Q: What does PBEsol+D3(BJ) give for CSi2O6 (C2)?
A: The hole eff. mass (directional harmonic avg.) is 2.721 m0.